- Na5InO4 in Pmmn, (010) surface, 15.2 Å film: HSE E_surf 0.72 J/m2
- VMn₂Ga in Fm3̄m, (110) face, t_film = 6.1 Å: r²SCAN (remark: doubtful) density of states N(E) averaged over approximately EF ± 0.2 eV 0.579 states/eV per atom, spin polarisation in the vicinity of the Fermi level -14.01 %, maximum local spin moment 3.896 μB
- Ba₂Pd₃As₃ in Immm, point defect Va(Ba) (q = 0) (next to 6 As and 8 Pd), 32-atom supercell, elemental reference states: GAM (remark: doubtful: it includes the strain energy of another functional's geometry) E_form 2.42 eV
- Fr₂WOCl₅ in I4mm: r²SCAN E_f -1.82 eV/atom